Relaxed structures from a DFT study of a Si vacancy near the interface of SiO2 on Si0.5Ge0.5(001) strained to Si

They can include metastable forms and reference structures, such as a clean host or a free molecule. Learned potentials proposed many of the starting structures, and made any amorphous part.

A periodic cell (Ge44H6O69Si88, charge -3, net moment 1 μB), relaxed in r2SCAN:
207
Lattice="10.8886 0 0 0 10.8886 0 0.5626 0.159 30.5215" pbc="T T T"
O 2.878 8.155 0.136
O 8.39 2.662 0.26
Si 1.71 7.082 0.624
Si 1.341 1.241 0.74
Si 4.424 4.146 0.667
Si 3.951 9.311 0.658
Si 7.297 1.539 0.8
Si 7.523 7.348 0.786
Si 9.164 9.101 0.773
Si 9.455 3.777 0.871
Si 2.822 5.392 1.899
Si 8.331 5.495 2.027
Ge 0.162 8.229 2.002
Ge 5.638 8.222 1.973
Si 2.826 10.868 2.034
Ge 5.739 2.798 2.09
Si 8.296 10.812 2.142
Ge 0.114 2.623 2.203
Ge 4.233 1.379 3.4
Si 1.549 4.078 3.424
Ge 4.221 6.764 3.352
Si 7.042 4.165 3.515
Ge 9.728 6.792 3.47
Si 1.52 9.545 3.479
Si 6.895 9.55 3.52
Ge 9.631 1.252 3.592
Si 2.903 2.763 4.827
Si 2.908 8.176 4.811
Si 8.319 8.193 4.843
Si 8.339 2.757 4.891
Ge 0.201 5.396 4.891
Ge 5.586 5.449 4.884
Ge 5.547 10.893 4.921
Ge 0.159 10.797 4.968
Ge 1.572 1.37 6.263
Ge 6.984 1.391 6.296
Si 4.212 4.088 6.274
Si 9.684 4.059 6.285
Ge 1.573 6.833 6.275
Ge 7.004 6.828 6.296
Si 4.216 9.488 6.305
Si 9.631 9.48 6.325
Ge 0.183 2.744 7.698
Ge 5.601 2.778 7.702
Si 2.91 5.45 7.685
Si 8.378 5.426 7.668
Ge 10.963 8.093 7.732
Si 2.84 10.822 7.675
Si 8.29 10.845 7.705
Ge 5.729 8.29 7.78
Ge 4.201 1.334 9.041
Ge 9.658 1.338 9.09
Si 1.552 4.114 9.074
Si 7.001 4.134 9.08
Ge 4.273 6.836 9.097
Si 1.453 9.519 9.075
Ge 9.366 6.962 9.223
Si 7.269 9.449 9.305
Ge 10.952 5.441 10.402
Ge 5.622 10.842 10.447
Si 2.894 2.751 10.469
Si 8.304 2.757 10.476
Si 2.848 8.216 10.452
Ge 5.732 5.533 10.553
Ge 10.884 10.722 10.558
Si 9.136 9.226 11.506
Ge 7.342 7.091 11.688
Ge 1.523 1.316 11.805
Si 4.245 4.13 11.834
Ge 1.476 6.804 11.825
Ge 6.9 1.412 11.892
Si 9.657 4.086 11.88
Si 4.188 9.563 11.859
Ge 5.651 8.199 13.127
Ge 10.794 8.188 13.054
Si 8.216 10.746 13.105
Ge 11.064 2.713 13.231
Si 2.884 5.436 13.218
Si 8.294 5.456 13.233
Si 2.838 10.878 13.296
Ge 5.533 2.822 13.359
Ge 9.582 1.216 14.444
Si 1.377 9.419 14.465
Si 1.579 4.079 14.614
Ge 4.265 6.878 14.568
Si 6.876 9.554 14.641
Si 7.02 4.16 14.7
Ge 9.636 6.786 14.701
Ge 4.148 1.395 14.794
Si 10.912 10.707 15.818
Si 8.348 2.637 15.913
Si 2.753 8.165 15.901
Si 8.249 8.238 16.032
Ge 11.11 5.391 16.054
Ge 5.797 5.71 16.075
Si 3.009 3.002 16.181
Ge 5.59 10.888 16.17
O 1.065 0.843 16.577
Si 10.053 3.597 17.187
Si 4.223 4.608 17.319
Si 1.82 6.572 17.348
Si 3.931 9.586 17.322
Si 9.413 9.746 17.326
Si 7.306 1.159 17.394
Si 0.784 2.003 17.665
O 2.276 2.654 17.68
Ge 6.925 7.19 17.733
O 3.064 5.64 17.9
O 8.4 10.923 17.919
H 3.034 10.509 18.078
O 5.002 3.972 18.62
H 9.638 3.965 18.559
O 6.823 2.011 18.723
O 1.113 7.196 18.695
O 9.989 8.966 18.678
Si 5.315 8.541 18.842
O 11.223 1.243 19.038
Si 6.32 3.41 19.35
O 7.537 4.489 19.435
Si 10.635 7.666 19.397
O 9.591 6.413 19.462
Si 7.996 6.053 19.613
O 5.909 9.839 19.715
O 4.757 7.526 20.041
Si 10.922 1.244 20.605
O 5.848 3.116 20.867
O 11.049 8.129 20.908
O 9.332 1.18 20.985
O 0.658 2.597 21.212
O 7.751 6.351 21.23
Si 5.635 10.402 21.201
O 0.698 10.78 21.231
O 4.649 0.79 21.294
O 3.258 2.968 21.524
Si 4.576 7.673 21.636
Si 4.726 2.35 21.719
Si 10.934 9.43 21.847
O 7.037 10.887 21.832
O 1.595 4.967 21.914
O 3.051 7.274 22.017
Si 8.594 0.245 22.09
Si 1.784 3.346 22.074
O 4.937 9.204 22.059
O 9.354 9.705 22.122
O 5.53 6.684 22.488
Si 7.035 6.125 22.659
Si 2.337 6.075 22.826
O 7.011 4.563 23.13
O 5.223 2.538 23.259
O 0.787 9.16 23.256
O 8.741 0.949 23.536
O 1.538 2.843 23.592
O 3.476 5.245 23.627
O 1.338 6.69 23.934
O 7.731 6.964 23.87
Si 6.225 3.509 24.084
H 2.003 3.261 24.324
Si 0.677 8.075 24.439
O 10.033 7.775 24.774
O 7.228 2.567 24.934
Si 8.115 1.213 24.991
O 5.364 4.369 25.157
Si 3.943 5.124 25.158
Si 8.598 7.225 25.209
O 7.214 10.813 25.438
O 2.778 4.214 25.834
O 4.073 6.585 25.822
O 1.4 8.636 25.753
O 9.358 1.46 25.996
O 8.759 5.824 26.022
O 7.96 8.367 26.177
O 5.449 8.848 26.225
Si 6.899 9.567 26.441
H 2.853 10.604 26.377
O 0.8 2.685 26.676
Si 4.565 7.669 26.926
Si 2.158 9.439 26.936
Si 10.187 2.237 27.144
Si 2.074 3.567 27.142
O 9.391 3.618 27.474
Si 9.01 5.2 27.501
O 3.259 8.396 27.552
O 3.17 2.624 27.853
O 5.33 4.165 27.919
O 6.944 10.183 27.939
O 5.439 6.842 28.016
O 1.084 9.948 28.029
O 1.659 4.779 28.109
O 10.233 6.038 28.184
O 5.423 1.458 28.256
O 7.637 5.369 28.325
O 10.36 1.176 28.355
Si 4.621 2.833 28.543
Si 6.054 5.458 28.613
Si 6.187 0.238 29.03
Si 0.612 5.537 29.087
Si 11.042 10.768 29.082
O 9.94 9.757 29.702
O 1.432 6.728 29.799
O 5.117 10.213 29.826
H 7.787 7.286 29.87
O 7.273 0.929 29.988
O 4.483 3.14 30.118
O 10.91 4.462 30.117
O 5.783 5.39 30.206
O 1.021 0.358 30.34
H 2.493 2.316 30.285

A periodic cell (Ge44H6O69Si88, charge -2), relaxed in r2SCAN:
207
Lattice="10.8886 0 0 0 10.8886 0 0.5626 0.159 30.5215" pbc="T T T"
O 2.888 8.151 0.139
O 8.4 2.659 0.265
Si 1.718 7.077 0.616
Si 1.349 1.234 0.734
Si 4.434 4.144 0.659
Si 3.963 9.307 0.651
Si 7.308 1.534 0.794
Si 7.534 7.341 0.791
Si 9.176 9.095 0.776
Si 9.466 3.775 0.867
Si 2.833 5.389 1.891
Si 8.343 5.487 2.033
Ge 0.18 8.226 2.004
Ge 5.647 8.22 1.972
Si 2.84 10.864 2.029
Ge 5.75 2.794 2.083
Si 8.307 10.809 2.139
Ge 0.129 2.625 2.195
Ge 4.229 6.759 3.345
Ge 4.246 1.377 3.394
Si 1.564 4.075 3.416
Si 7.051 4.153 3.516
Ge 9.743 6.79 3.466
Si 1.548 9.54 3.48
Si 6.906 9.547 3.517
Ge 9.649 1.249 3.58
Si 2.917 2.761 4.821
Si 2.938 8.173 4.823
Si 8.332 8.191 4.835
Si 8.353 2.739 4.888
Ge 0.217 5.394 4.881
Ge 5.588 5.44 4.872
Ge 5.559 10.89 4.917
Ge 0.186 10.803 4.951
Ge 1.598 1.362 6.258
Ge 6.99 1.379 6.301
Si 9.711 4.042 6.264
Si 4.221 4.084 6.271
Ge 1.589 6.822 6.272
Ge 7.006 6.819 6.273
Si 4.259 9.485 6.328
Si 9.657 9.488 6.298
Si 8.361 5.387 7.622
Ge 0.211 2.745 7.687
Ge 5.606 2.772 7.7
Si 2.929 5.452 7.687
Ge 10.978 8.108 7.709
Si 2.859 10.813 7.678
Si 8.341 10.853 7.696
Ge 5.791 8.278 7.813
Ge 4.229 1.313 9.043
Ge 9.678 1.364 9.085
Si 1.552 4.129 9.067
Si 7.001 4.129 9.078
Ge 4.286 6.847 9.099
Ge 9.34 6.948 9.119
Si 1.459 9.518 9.074
Si 7.411 9.434 9.338
Ge 10.922 5.469 10.4
Si 2.9 2.749 10.47
Si 8.304 2.76 10.475
Ge 5.739 5.539 10.548
Si 2.853 8.22 10.45
Ge 10.889 10.737 10.543
Ge 5.671 10.808 10.46
Si 9.093 9.307 11.542
Ge 7.326 7.07 11.749
Ge 1.522 1.319 11.811
Si 4.24 4.145 11.837
Ge 1.465 6.817 11.811
Ge 6.88 1.439 11.896
Si 9.646 4.095 11.879
Si 4.192 9.562 11.859
Ge 10.76 8.173 13.039
Si 8.17 10.787 13.144
Ge 11.06 2.724 13.225
Si 2.866 5.445 13.216
Ge 5.634 8.202 13.15
Si 8.287 5.439 13.264
Si 2.835 10.877 13.295
Ge 5.508 2.833 13.369
Si 1.348 9.429 14.448
Ge 9.58 1.235 14.45
Si 1.569 4.085 14.613
Ge 4.246 6.874 14.578
Si 6.994 4.157 14.72
Ge 9.618 6.79 14.714
Si 6.852 9.558 14.665
Ge 4.13 1.398 14.801
Si 10.899 10.716 15.822
Si 8.331 2.638 15.921
Si 2.724 8.169 15.888
Si 8.234 8.244 16.046
Ge 11.098 5.391 16.053
Ge 5.781 5.718 16.09
Si 2.993 3.009 16.185
Ge 5.561 10.893 16.184
O 1.056 0.853 16.569
Si 10.04 3.6 17.188
Si 4.207 4.612 17.328
Si 1.802 6.578 17.347
Si 3.898 9.586 17.322
Si 9.401 9.753 17.335
Si 7.285 1.162 17.402
Si 0.772 2.004 17.67
O 2.261 2.662 17.679
Ge 6.91 7.196 17.743
O 3.047 5.649 17.894
O 8.381 10.927 17.914
H 2.997 10.508 18.072
O 4.984 3.976 18.625
H 9.621 3.978 18.554
O 6.802 2.018 18.721
O 1.095 7.209 18.684
O 9.978 8.976 18.68
Si 5.29 8.544 18.845
O 11.206 1.238 19.032
Si 6.304 3.416 19.358
O 7.522 4.494 19.421
O 9.578 6.421 19.45
Si 10.622 7.673 19.402
Si 7.987 6.053 19.62
O 5.881 9.848 19.701
O 4.742 7.524 20.036
Si 10.918 1.243 20.607
O 5.84 3.123 20.873
O 11.041 8.131 20.907
O 9.329 1.18 20.984
O 0.661 2.599 21.196
O 7.747 6.346 21.231
Si 5.626 10.405 21.197
O 0.696 10.778 21.226
O 4.645 0.795 21.292
O 3.255 2.972 21.533
Si 4.567 7.672 21.636
Si 4.721 2.352 21.729
O 7.036 10.88 21.814
O 1.588 4.967 21.918
Si 10.932 9.432 21.852
O 3.044 7.271 22.014
O 4.931 9.203 22.05
Si 8.589 0.245 22.09
Si 1.777 3.346 22.076
O 9.353 9.707 22.124
O 5.527 6.683 22.48
Si 7.029 6.122 22.664
Si 2.333 6.074 22.831
O 7.005 4.561 23.131
O 5.227 2.532 23.265
O 0.791 9.159 23.256
O 8.73 0.951 23.534
O 1.521 2.836 23.588
O 3.476 5.245 23.627
O 1.34 6.692 23.942
O 7.725 6.963 23.87
Si 6.225 3.506 24.091
H 1.985 3.249 24.324
Si 0.676 8.076 24.442
O 10.029 7.775 24.765
O 7.23 2.569 24.942
Si 8.113 1.212 24.994
O 5.362 4.366 25.161
Si 3.941 5.121 25.159
Si 8.598 7.223 25.206
O 7.213 10.81 25.439
O 2.775 4.209 25.832
O 4.072 6.579 25.828
O 1.39 8.64 25.76
O 9.359 1.454 25.998
O 8.764 5.821 26.017
O 7.961 8.362 26.178
O 5.45 8.846 26.227
Si 6.901 9.562 26.438
H 2.855 10.604 26.376
O 0.802 2.677 26.683
Si 4.565 7.666 26.927
Si 2.16 9.44 26.936
Si 10.187 2.232 27.145
Si 2.077 3.561 27.141
O 9.394 3.615 27.478
Si 9.015 5.198 27.496
O 3.259 8.394 27.553
O 3.176 2.62 27.854
O 5.336 4.164 27.922
O 6.951 10.178 27.939
O 5.438 6.843 28.023
O 1.096 9.951 28.042
O 1.667 4.773 28.112
O 10.238 6.035 28.183
O 5.433 1.458 28.26
O 7.643 5.373 28.325
O 10.358 1.173 28.362
Si 4.627 2.831 28.54
Si 6.06 5.459 28.61
Si 6.197 0.235 29.024
Si 0.618 5.536 29.08
Si 11.043 10.765 29.084
O 9.947 9.746 29.708
O 1.436 6.727 29.799
O 5.127 10.211 29.827
H 7.8 7.274 29.878
O 7.282 0.92 29.991
O 4.487 3.138 30.119
O 10.918 4.468 30.122
O 5.795 5.388 30.208
H 2.505 2.298 30.273
O 1.007 0.353 30.358

A periodic cell (Ge44H6O69Si88, charge -1, net moment 1 μB), relaxed in r2SCAN:
207
Lattice="10.8886 0 0 0 10.8886 0 0.5626 0.159 30.5215" pbc="T T T"
O 2.895 8.165 0.148
O 8.406 2.675 0.27
Si 1.726 7.09 0.615
Si 3.968 9.325 0.649
Si 1.357 1.253 0.731
Si 4.445 4.16 0.654
Si 7.312 1.55 0.794
Si 7.55 7.367 0.79
Si 9.192 9.122 0.789
Si 9.474 3.79 0.864
Si 2.844 5.406 1.895
Si 8.355 5.51 2.027
Ge 0.195 8.241 2.011
Ge 5.659 8.243 1.967
Si 2.845 10.883 2.029
Ge 5.761 2.817 2.085
Ge 0.133 2.637 2.197
Si 8.314 10.835 2.151
Ge 4.248 6.78 3.342
Ge 4.251 1.399 3.387
Si 1.57 4.088 3.412
Si 7.063 4.182 3.511
Ge 9.753 6.806 3.465
Si 1.559 9.559 3.486
Si 6.913 9.566 3.517
Ge 9.654 1.279 3.594
Si 2.923 2.779 4.819
Si 2.962 8.195 4.821
Si 8.342 8.208 4.832
Ge 5.568 0.028 4.909
Si 8.363 2.786 4.894
Ge 0.224 5.408 4.878
Ge 5.602 5.464 4.877
Ge 0.185 10.818 4.954
Ge 1.595 1.382 6.249
Ge 1.615 6.827 6.25
Ge 6.99 1.422 6.28
Si 4.23 4.105 6.264
Si 9.719 4.084 6.29
Ge 7.024 6.848 6.284
Si 4.272 9.52 6.327
Si 9.651 9.505 6.303
Ge 0.211 2.752 7.691
Ge 5.614 2.802 7.698
Si 8.362 5.433 7.665
Si 2.936 5.46 7.687
Ge 0.151 8.15 7.677
Si 2.863 10.842 7.67
Si 8.332 10.903 7.673
Ge 5.773 8.278 7.811
Ge 4.207 1.362 9.025
Ge 9.68 1.365 9.088
Si 1.584 4.107 9.06
Si 7.016 4.139 9.093
Ge 4.28 6.856 9.106
Ge 9.578 6.877 9.127
Si 1.484 9.539 9.072
Si 7.269 9.58 9.291
Si 2.893 2.741 10.483
Si 8.309 2.755 10.482
Ge 11.01 5.399 10.457
Ge 5.748 5.556 10.537
Si 2.848 8.218 10.457
Ge 10.837 10.673 10.524
Ge 5.591 10.878 10.47
Si 8.974 9.103 11.442
Ge 1.488 1.279 11.801
Si 4.256 4.139 11.846
Ge 1.5 6.8 11.844
Ge 6.882 1.431 11.897
Si 9.649 4.071 11.898
Ge 7.279 7.056 11.857
Si 4.175 9.559 11.865
Ge 10.733 8.123 13.027
Si 8.129 10.684 13.071
Ge 11.047 2.679 13.233
Si 2.879 5.413 13.24
Ge 5.582 8.2 13.195
Si 8.305 5.417 13.296
Si 2.811 10.859 13.297
Ge 5.508 2.811 13.378
Ge 9.564 1.137 14.39
Si 1.33 9.392 14.434
Si 1.562 4.048 14.617
Ge 4.24 6.83 14.614
Si 6.991 4.128 14.727
Ge 9.628 6.766 14.745
Si 6.844 9.534 14.678
Ge 4.119 1.376 14.799
Si 10.886 10.673 15.815
Si 8.331 2.566 15.866
Si 2.702 8.136 15.886
Ge 11.096 5.348 16.066
Ge 5.793 5.687 16.117
Si 8.226 8.218 16.056
Si 2.99 2.983 16.192
Ge 5.546 10.871 16.186
O 1.036 0.837 16.531
Si 10.02 3.542 17.157
Si 4.204 4.582 17.345
Si 3.878 9.56 17.314
Si 9.395 9.728 17.343
Si 7.279 1.139 17.392
Si 1.793 6.547 17.359
Si 0.761 1.965 17.662
O 2.25 2.623 17.672
Ge 6.907 7.182 17.761
O 3.046 5.625 17.895
O 8.372 10.903 17.906
H 2.976 10.494 18.048
H 9.532 3.915 18.499
O 4.975 3.95 18.642
O 6.813 2.019 18.693
O 1.09 7.19 18.686
O 9.971 8.95 18.681
Si 5.272 8.531 18.849
O 11.202 1.192 19.017
Si 6.306 3.398 19.366
O 7.514 4.486 19.425
O 9.58 6.395 19.444
Si 10.619 7.652 19.413
Si 7.99 6.038 19.636
O 5.853 9.845 19.689
O 4.73 7.508 20.032
Si 10.93 1.219 20.601
O 5.859 3.083 20.876
O 11.035 8.114 20.913
O 9.342 1.166 20.98
O 0.686 2.579 21.163
O 7.755 6.343 21.238
Si 5.626 10.389 21.199
O 0.708 10.756 21.219
O 4.644 0.776 21.312
O 3.272 2.968 21.529
Si 4.562 7.653 21.638
Si 4.729 2.334 21.743
O 7.048 10.859 21.786
O 1.592 4.952 21.91
Si 10.94 9.418 21.861
O 3.039 7.259 22.014
O 4.942 9.18 22.047
Si 8.595 0.237 22.088
Si 1.787 3.331 22.063
O 9.364 9.702 22.136
O 5.524 6.657 22.469
Si 7.029 6.113 22.671
Si 2.329 6.059 22.831
O 7.016 4.551 23.128
O 5.235 2.526 23.275
O 0.804 9.144 23.258
O 8.716 0.956 23.526
O 1.521 2.812 23.571
O 3.475 5.236 23.627
O 1.333 6.673 23.94
O 7.711 6.962 23.878
Si 6.233 3.505 24.098
H 1.978 3.225 24.311
Si 0.675 8.059 24.443
O 10.024 7.77 24.753
Si 8.119 1.216 24.995
O 7.236 2.573 24.955
O 5.372 4.375 25.16
Si 3.947 5.124 25.157
Si 8.595 7.223 25.208
O 7.223 10.815 25.446
O 2.789 4.209 25.838
O 4.078 6.585 25.822
O 1.383 8.615 25.768
O 9.373 1.46 25.99
O 8.764 5.823 26.023
O 7.966 8.364 26.183
O 5.455 8.855 26.228
Si 6.907 9.567 26.441
H 2.841 10.597 26.358
O 0.811 2.687 26.686
Si 4.569 7.673 26.921
Si 2.157 9.432 26.93
Si 10.195 2.24 27.14
Si 2.086 3.569 27.145
O 9.399 3.619 27.483
Si 9.019 5.201 27.499
O 3.264 8.398 27.553
O 3.179 2.629 27.871
O 5.342 4.175 27.927
O 6.957 10.182 27.945
O 5.445 6.853 28.02
O 1.096 9.946 28.041
O 1.679 4.784 28.116
O 10.242 6.04 28.189
O 5.445 1.471 28.263
O 7.653 5.381 28.339
O 10.364 1.18 28.36
Si 4.635 2.841 28.542
Si 6.067 5.472 28.607
Si 6.205 0.245 29.022
Si 0.627 5.545 29.078
Si 11.057 10.777 29.077
O 9.962 9.77 29.728
O 1.441 6.737 29.807
O 5.131 10.23 29.832
H 7.821 7.299 29.877
O 7.287 0.927 30.002
O 4.505 3.146 30.126
O 10.936 4.478 30.13
O 5.8 5.409 30.21
O 1.036 0.372 30.343
H 2.518 2.341 30.297

A periodic cell (Ge44H6O69Si88, charge -1, net moment 1 μB), relaxed in r2SCAN:
207
Lattice="10.8886 0 0 0 10.8886 0 0.5626 0.159 30.5215" pbc="T T T"
O 2.859 8.159 0.133
O 8.374 2.667 0.251
Si 4.397 4.147 0.641
Si 1.687 7.084 0.593
Si 3.934 9.318 0.629
Si 1.317 1.242 0.714
Si 7.28 1.54 0.77
Si 9.441 3.784 0.841
Si 7.497 7.353 0.771
Si 9.137 9.107 0.757
Si 2.795 5.394 1.873
Si 8.312 5.497 2.002
Ge 0.138 8.23 1.973
Ge 5.613 8.231 1.953
Si 2.814 10.879 2.004
Ge 5.719 2.796 2.054
Si 8.277 10.825 2.13
Ge 0.101 2.636 2.177
Ge 4.19 6.767 3.315
Ge 4.214 1.39 3.37
Si 1.532 4.08 3.402
Ge 9.713 6.79 3.442
Si 1.496 9.556 3.432
Si 7.018 4.159 3.476
Si 6.873 9.556 3.495
Ge 9.618 1.277 3.569
Si 2.885 2.766 4.809
Ge 5.542 5.427 4.825
Si 2.867 8.179 4.765
Si 8.303 8.193 4.806
Si 8.32 2.778 4.875
Ge 0.179 5.393 4.868
Ge 0.16 10.823 4.922
Ge 5.526 10.905 4.889
Ge 1.56 6.816 6.247
Ge 6.955 6.808 6.209
Si 4.152 9.517 6.239
Ge 1.551 1.383 6.25
Ge 6.953 1.409 6.264
Si 4.191 4.088 6.255
Si 9.672 4.076 6.284
Si 9.633 9.502 6.255
Si 8.305 5.445 7.636
Ge 5.607 8.223 7.646
Si 8.296 10.857 7.636
Ge 0.15 2.732 7.702
Ge 5.59 2.792 7.692
Si 2.887 5.44 7.677
Ge 10.984 8.155 7.671
Si 2.825 10.84 7.669
Ge 4.215 1.329 9.029
Si 7.153 9.381 9.038
Ge 9.631 1.312 9.096
Si 1.51 4.125 9.061
Si 6.994 4.135 9.084
Ge 4.251 6.817 9.094
Ge 9.372 7.017 9.097
Si 1.465 9.516 9.075
Ge 10.912 5.502 10.441
Ge 5.665 10.783 10.436
Si 2.891 2.758 10.486
Si 8.305 2.755 10.474
Ge 5.766 5.571 10.548
Si 2.853 8.208 10.455
Ge 10.882 10.697 10.549
Ge 1.519 1.301 11.819
Si 4.285 4.137 11.839
Ge 1.513 6.79 11.848
Ge 7.372 7.121 11.786
Si 9.303 9.199 11.767
Ge 6.929 1.377 11.877
Si 9.646 4.09 11.887
Si 4.203 9.547 11.855
Ge 11.075 2.721 13.236
Si 2.917 5.414 13.239
Ge 10.905 8.125 13.2
Ge 5.653 8.215 13.174
Si 8.217 10.752 13.175
Si 8.323 5.453 13.284
Si 2.87 10.88 13.301
Ge 5.563 2.798 13.355
Ge 9.611 1.227 14.472
Si 1.45 9.433 14.529
Si 1.597 4.068 14.63
Ge 4.29 6.854 14.597
Si 7.032 4.148 14.725
Si 6.886 9.547 14.696
Ge 4.17 1.396 14.804
Ge 9.658 6.754 14.779
Si 10.941 10.712 15.844
Si 8.375 2.64 15.941
Si 2.803 8.157 15.943
Ge 11.145 5.365 16.097
Ge 5.819 5.7 16.108
Si 8.267 8.229 16.076
Si 3.026 2.995 16.201
Ge 5.599 10.898 16.197
O 1.091 0.864 16.575
Si 10.079 3.585 17.23
Si 4.243 4.595 17.348
Si 7.325 1.162 17.417
Si 1.847 6.566 17.384
Si 3.958 9.592 17.358
Si 9.441 9.744 17.355
Si 0.811 1.991 17.703
O 2.302 2.649 17.697
Ge 6.943 7.18 17.766
O 3.088 5.63 17.919
O 8.419 10.921 17.916
H 3.036 10.515 18.079
O 5.026 3.954 18.631
H 9.65 3.967 18.589
O 6.845 2.007 18.737
O 1.129 7.199 18.709
O 10.016 8.963 18.692
Si 5.338 8.546 18.878
O 0.357 1.2 19.046
Si 6.342 3.402 19.379
O 7.558 4.482 19.432
Si 10.655 7.664 19.429
O 9.61 6.412 19.465
Si 8.021 6.039 19.642
O 5.938 9.842 19.728
O 4.766 7.525 20.048
Si 10.944 1.232 20.624
O 5.871 3.11 20.887
O 11.066 8.128 20.93
O 9.353 1.175 20.988
O 0.685 2.601 21.18
O 7.762 6.343 21.239
Si 5.652 10.408 21.219
O 4.661 0.792 21.291
O 0.718 10.774 21.257
O 3.277 2.978 21.513
Si 4.736 2.349 21.735
Si 4.58 7.673 21.65
O 7.053 10.898 21.839
O 1.606 4.97 21.907
Si 10.947 9.429 21.878
O 3.056 7.276 22.017
Si 8.611 0.248 22.103
Si 1.8 3.35 22.065
O 4.951 9.203 22.061
O 9.364 9.703 22.127
O 5.538 6.678 22.485
Si 7.039 6.119 22.673
Si 2.346 6.074 22.829
O 7.015 4.559 23.135
O 5.226 2.535 23.272
O 0.789 9.152 23.286
O 8.76 0.954 23.544
O 1.545 2.83 23.573
O 3.489 5.242 23.62
O 1.355 6.683 23.945
O 7.732 6.969 23.87
Si 6.23 3.507 24.096
H 2.005 3.241 24.313
Si 0.681 8.056 24.462
O 10.04 7.737 24.789
O 7.235 2.567 24.942
Si 8.114 1.208 24.994
O 5.369 4.371 25.165
Si 3.944 5.118 25.155
Si 8.594 7.217 25.215
O 7.204 10.808 25.421
O 2.777 4.2 25.82
O 4.056 6.575 25.831
O 1.39 8.619 25.783
O 9.345 1.437 26.017
O 8.721 5.811 26.027
O 7.965 8.369 26.176
O 5.447 8.837 26.204
Si 6.893 9.561 26.42
H 2.835 10.608 26.381
O 0.786 2.682 26.662
Si 4.562 7.667 26.917
Si 2.158 9.437 26.946
Si 10.18 2.232 27.144
Si 2.06 3.563 27.122
O 9.384 3.61 27.485
Si 8.989 5.188 27.5
O 3.27 8.404 27.562
O 3.148 2.619 27.85
O 5.308 4.169 27.921
O 6.929 10.18 27.922
O 5.442 6.848 28.013
O 1.646 4.78 28.088
O 1.095 9.941 28.06
O 10.21 6.038 28.179
O 5.412 1.465 28.253
O 7.628 5.35 28.35
O 10.37 1.183 28.37
Si 4.598 2.833 28.529
Si 6.041 5.459 28.605
Si 6.176 0.237 29.002
Si 0.599 5.537 29.057
Si 11.03 10.762 29.082
O 9.915 9.753 29.695
O 1.415 6.73 29.779
O 5.106 10.217 29.812
H 7.76 7.286 29.859
O 7.264 0.915 29.976
O 4.449 3.137 30.112
O 10.911 4.47 30.111
H 2.448 2.302 30.234
O 5.758 5.397 30.204
O 0.972 0.332 30.382
